formula	space group	case	method	remark	result
gamma-Ta2Ba4O9	No. 176	Re substitutional on Ta, substituted fraction x = 1/4	DFT (r2SCAN)	doubtful	largest local spin magnetic moment μ_spin 0.960 Bohr magnetons
VHfF6	No. 225	-	DFT (r2SCAN)	-	largest local spin magnetic moment μ_spin 2.416 Bohr magnetons
CrInScF6	No. 5	-	optPBE-vdW	-	largest local spin magnetic moment μ_spin 3.669 Bohr magnetons
Co6BSn2	Fm-3m	(111) surface, 8.6 Å film	r²SCAN+rVV10	-	largest local spin magnetic moment μ_spin 1.627 Bohr magnetons
PdGdKO3(100) surface	No. 12	t_film = 6.3 Å	HSEsol	-	largest local spin magnetic moment μ_spin 6.930 Bohr magnetons
TbLiSe2	No. 166	-	DFT (r2SCAN)	-	largest local spin magnetic moment μ_spin 5.942 Bohr magnetons
CuAg2Co(11-20) surface	No. 160	t_film = 5.4 Å	hybrid DFT (HSE06)	-	largest local spin magnetic moment μ_spin 2.084 Bohr magnetons
AlCrGa2O6	No. 146	-	OFR2	-	largest local spin magnetic moment μ_spin 2.803 Bohr magnetons
Mn2CdBr6	-	ultrathin sheet	DFT (r2SCAN)	-	largest local spin magnetic moment μ_spin 4.503 Bohr magnetons
TlFeF6	R-3	-	DFT (r2SCAN)	-	largest local spin magnetic moment μ_spin 4.266 Bohr magnetons
CsRbMnI6	F-43m	-	PBEsol+U+SOC	-	largest local spin magnetic moment μ_spin 4.172 Bohr magnetons; highest atom-resolved orbital moment m_L in absolute value 0.050 Bohr magnetons
Cr2ReO6(100) surface	No. 136	t_film = 6.7 Å	DFT (r2SCAN)	-	largest local spin magnetic moment μ_spin 2.524 Bohr magnetons
CrSeI	No. 59	ultrathin sheet, 2-layer slab	HSEsol	-	largest local spin magnetic moment μ_spin 3.139 Bohr magnetons
PuCl3	P63/m	(0001) surface, 10.4 Å film	DFT-PBEsol	-	largest local spin magnetic moment μ_spin 4.814 Bohr magnetons
Na2MoCl4F2	C2/m	-	hybrid DFT (HSE06)	-	largest local spin magnetic moment μ_spin 1.705 Bohr magnetons
SnMnLi2Se4	No. 82	-	r²SCAN+rVV10	-	largest local spin magnetic moment μ_spin 4.412 Bohr magnetons
W6PCl17	No. 44	neutral interstitial F, cell size N_atoms = 24	r²SCAN+rVV10	doubtful: the result may have an error that comes from the set-up or the analysis	largest local spin magnetic moment μ_spin 0.656 Bohr magnetons
orthorhombic yttrium chromite(001) surface	-	t_film = 10.4 Å	PBEsol+U	not the ground state	largest local spin magnetic moment μ_spin 2.835 Bohr magnetons
SnFeNbLi(110) surface	No. 216	t_film = 4.3 Å	hybrid DFT (HSE06)	-	largest local spin magnetic moment μ_spin 3.111 Bohr magnetons
TiCo2Si	-	(110) film, about 8 Å thick, with Ni for the outermost Co	HSEsol	doubtful	largest local spin magnetic moment μ_spin 1.489 Bohr magnetons
ReCsCl6(11-20) surface	No. 148	t_film = 9.3 Å	HSE12s	-	largest local spin magnetic moment μ_spin 1.423 Bohr magnetons
Fe2NpSi2(100) surface	No. 139	t_film = 3.9 Å	DFT-PBEsol	doubtful: the result may have an error that comes from the set-up or the analysis	largest local spin magnetic moment μ_spin 1.303 Bohr magnetons
Co5MnGe3	No. 193	Ni substitutional on Co (11-fold site), substituted fraction x = 1/20	DFT (r2SCAN)	not the ground state	largest local spin magnetic moment μ_spin 3.507 Bohr magnetons
Y2VO5	C2/c	-	r²SCAN+rVV10	-	largest local spin magnetic moment μ_spin 0.750 Bohr magnetons